Calculated properties

According to r2SCAN+rVV10, NbOICl2 in C2 has a calculated minimum direct energy gap of 1.49 eV and a calculated band gap including spin-orbit coupling of 1.38 eV.
According to HSE06, GeK2SSe2 in C2/m, No. 12 has a calculated minimum direct energy gap of 2.83 eV and a calculated band gap including spin-orbit coupling of 2.73 eV.
According to HSE06, Ag2HgSe3SiTe in Cm, No. 8 has a calculated minimum direct energy gap of 0.86 eV, a calculated band gap including spin-orbit coupling of 0.79 eV and a calculated direct band gap with SOC of 0.79 eV.
According to HSE06, CBrF3 in P21/c has a calculated minimum direct energy gap of 6.52 eV and a calculated band gap including spin-orbit coupling of 6.42 eV.